First-principles data

Q: What does LDA on r2SCAN+rVV10 geometries give for a free-standing (111) film of 5 cation layers cut from rhombohedral (R3) HfO2 (indexed on a 5.1 × 5.1 × 5.1 Å cell, 1×2 cell, with 1 × (O²⁻ added on the positive face and O²⁻ taken off on the negative face) per 88 Å² cell, faces named by its polarization as cut) (remark: not checked against measurements; the film left that phase as it relaxed, and what it became depends on the search)?
A: The excess energy per surface area (mean of both faces, relative to the crystal) is 1.065 J/m², the energy relative to the bulk monoclinic (P21/c) phase is 475.7 meV per cation and the vacuum level at the polarization's positive face minus that at its negative face is 0.00 eV.

Task: estimate the HSE06 on r2SCAN+rVV10 geometries result for a free-standing ZrO₂ slab (parent phase: tetragonal P42/nmc, orientation: (100), cation layers: 3) (indexed on a 3.6 × 3.6 × 5.2 Å cell, bare) (remark: not checked against measurements; the film left that phase as it relaxed, and what it became depends on the search).
Answer: excess energy per surface area (mean of both faces, relative to the crystal) 1.229 J/m², energy relative to the bulk monoclinic (P21/c) phase 1051.8 meV per cation and magnitude of the difference between its faces' vacuum levels 0.09 eV

Task: estimate the LDA on r2SCAN+rVV10 geometries result for a nonpolar o-phase (Pbcn) Hf₀.₅Zr₀.₅O₂ (110) film with 2 layers of metal ions and vacuum on both sides (indexed on a 5.0 × 5.7 × 5.2 Å cell, Hf and Zr in alternate planes, bare) (remark: not checked against measurements; the film left that phase as it relaxed, and what it became depends on the search).
Answer: excess energy per surface area (mean of both faces, relative to the crystal) 1.412 J/m², energy relative to the bulk monoclinic (P21/c) phase 1059.9 meV per cation and magnitude of the difference between its faces' vacuum levels 0.00 eV